Compound; Symmetry; Case; Theory; Conduction-band effective mass [m_0]
RbZn2I5; C2; -; r2SCAN meta-GGA; 0.38
orthorhombic Al₄ZrGeO₁₀; Amm2; -; LAK; 0.52
anosovite-type tantalum(V) nitride; -; +1.5% uniaxial strain along [001]; DFT (PBEsol); 0.38
cubic NaCaAs (sodium calcium arsenide); F-43m; on the lattice of NaCaP; r2SCAN meta-GGA; 0.61